{"formula": "Mn2Te3", "sg": "P63/mcm", "case": "(10-11) surface, 4.0 Å film", "xc": "PBEsol", "magnetic moment [μB per atom]": 1.28}
{"formula": "Co3Ni", "sg": "Pm-3m", "xc": "r2SCAN", "magnetic moment [μB per atom]": 1.57}
{"formula": "Sr3FeSn2O9", "sg": "P-3m1", "xc": "r2SCAN", "magnetic moment [μB per atom]": 0.27}
{"formula": "Cd4FeOSe4", "sg": "I-4", "case": "(100) surface, 18.1 Å film", "xc": "PBEsol", "magnetic moment [μB per atom]": 0.40}
{"formula": "Co2Ag3Cu", "sg": "P3m1", "case": "(11-20) surface, 4.0 Å film", "xc": "HSE12s", "remark": "doubtful: the cells may be in different spin or electronic states, so their differences needn't come from the stated change", "magnetic moment [μB per atom]": 0.75}
{"formula": "UIr2Ge2", "sg": "P4/nmm", "xc": "PBEsol", "remark": "not the ground state", "magnetic moment [μB per atom]": 0.29}
{"formula": "Mn4FePtNi4", "case": "(110) film, about 9 Å thick (on the ordered crystal's own axes), with Pd for the outermost Mn", "xc": "r2SCAN", "magnetic moment [μB per atom]": 1.86}
{"formula": "Sc₂Fe₂CSn₂", "sg": "C2/m, monoclinic", "xc": "PBEsol", "magnetic moment [μB per atom]": 0.25}
{"formula": "Hf3TiAu4", "sg": "Fmm2", "xc": "PBEsol", "remark": "doubtful: two programs disagree under PBEsol", "magnetic moment [μB per atom]": 0.26}
{"formula": "gamma-manganese dioxide", "sg": "C2/m, monoclinic", "xc": "HISS", "remark": "not the ground state", "magnetic moment [μB per atom]": 1.00}
{"formula": "(0 0 1) intermetallic Ti₅VIr₆ surface", "sg": "Immm, orthorhombic", "case": "12.1 Å thick film", "xc": "PBEsol", "magnetic moment [μB per atom]": 0.06}
{"formula": "(1 0 0) intermetallic Np₂Ni₂In surface", "sg": "P4/mbm, tetragonal", "case": "3.5 Å thick film", "xc": "HSEsol", "remark": "not the ground state", "magnetic moment [μB per atom]": 1.72}
{"formula": "V2Te3", "sg": "R-3", "xc": "HISS", "remark": "not the ground state", "magnetic moment [μB per atom]": 0.85}
{"formula": "iron boride Fe₅B₂", "sg": "Cmmm, orthorhombic", "xc": "PBEsol", "magnetic moment [μB per atom]": 1.44}
{"formula": "MnCu2Zn6", "sg": "C2/m", "case": "(010) surface, 7.6 Å film", "xc": "HSE12", "remark": "not the ground state", "magnetic moment [μB per atom]": 0.45}
{"formula": "intermetallic Co₃Ni₅", "sg": "Cmmm, orthorhombic", "xc": "PBEsol+SOC", "magnetic moment [μB per atom]": 1.02}
{"formula": "EuPdGe3", "sg": "I4mm", "case": "(100) surface, 6.6 Å film", "xc": "HSE06", "magnetic moment [μB per atom]": 1.43}
{"formula": "rubidium titanium fluoride Rb₂TiF₅", "sg": "Immm, orthorhombic", "case": "(1 0 0) face, 10.0 Å thick film", "xc": "HSE06", "magnetic moment [μB per atom]": 0.12}
{"formula": "intermetallic Co₃Pd", "sg": "P6₃/mmc, hexagonal", "xc": "PBEsol+SOC", "magnetic moment [μB per atom]": 1.40}
{"formula": "(1 1 0) intermetallic SmRh surface", "sg": "Pm3̄m, cubic", "case": "9.7 Å thick film", "xc": "PBEsol", "magnetic moment [μB per atom]": 2.75}
{"formula": "hafnium molybdenum oxide HfMoO₄", "sg": "Cmmm, orthorhombic", "xc": "HSE06", "magnetic moment [μB per atom]": 0.33}
{"formula": "VP₂S₆", "sg": "R3, rhombohedral", "xc": "rVV10", "magnetic moment [μB per atom]": 0.11}
{"formula": "(1 0 0) intermetallic NiFe surface", "sg": "P4/nmm, tetragonal", "case": "4.9 Å thick film", "xc": "r2SCAN", "magnetic moment [μB per atom]": 1.86}
{"formula": "(0 0 1) intermetallic IrCo₂ surface", "sg": "C2/m, monoclinic", "case": "5.8 Å thick film", "xc": "r2SCAN", "magnetic moment [μB per atom]": 1.48}